TbCoSn2 [P-1] by r2SCAN -> product of resistivity and electron mean free path along the least favourable axis 82.2 ×10⁻¹⁶ Ω m²
Rh₅Ti₄Hf [P4/mmm] by r2SCAN -> product of resistivity and electron mean free path along the least favourable axis 20.7 ×10⁻¹⁶ Ω m²
RhPt3 [P4/mmm] by r2SCAN -> product of resistivity and electron mean free path along the least favourable axis 6.46 ×10⁻¹⁶ Ω m², charge-current spin polarization P_j 6 %
Pd3IrTe8 [C2/m] by r²SCAN+rVV10 -> product of resistivity and electron mean free path along the least favourable axis 36.3 ×10⁻¹⁶ Ω m²
GaBa [Pnma] by r2SCAN -> product of resistivity and electron mean free path along the least favourable axis 84.0 ×10⁻¹⁶ Ω m²
Ba3LaRh2O9 [P-3m1] by r2SCAN -> product of resistivity and electron mean free path along the least favourable axis 71.9 ×10⁻¹⁶ Ω m², charge-current spin polarization P_j -100 %
Co₄DyB₄ [P4₂/nmc] by r2SCAN -> product of resistivity and electron mean free path along the least favourable axis 45.6 ×10⁻¹⁶ Ω m²
Cr5O8 [C2/m] by r²SCAN+U -> product of resistivity and electron mean free path along the least favourable axis 81.2 ×10⁻¹⁶ Ω m², charge-current spin polarization P_j 100 %
Mg5Pd6Zn [Immm] by r2SCAN -> product of resistivity and electron mean free path along the least favourable axis 10.3 ×10⁻¹⁶ Ω m²
PtLa₄PS₂ [P2/m] by r²SCAN+rVV10 -> product of resistivity and electron mean free path along the least favourable axis 43.9 ×10⁻¹⁶ Ω m²
Ta6CrRu5 [Cmmm] by r2SCAN -> product of resistivity and electron mean free path along the least favourable axis 16.6 ×10⁻¹⁶ Ω m², charge-current spin polarization P_j 13 %
AlNb₂Sc [P4/mmm] by r2SCAN -> product of resistivity and electron mean free path along the least favourable axis 18.3 ×10⁻¹⁶ Ω m²
GaPtSm [Pnma] by r2SCAN -> product of resistivity and electron mean free path along the least favourable axis 24.0 ×10⁻¹⁶ Ω m²
Ta₂CrSr₃O₉ [P3̄m1] by r²SCAN+U -> product of resistivity and electron mean free path along the least favourable axis 40.1 ×10⁻¹⁶ Ω m², charge-current spin polarization P_j -100 %
La6AlGe2 [Immm] by r2SCAN -> product of resistivity and electron mean free path along the least favourable axis 88.9 ×10⁻¹⁶ Ω m², charge-current spin polarization P_j -7 %
NiSbP [P2₁/c] by r2SCAN -> product of resistivity and electron mean free path along the least favourable axis 24.4 ×10⁻¹⁶ Ω m²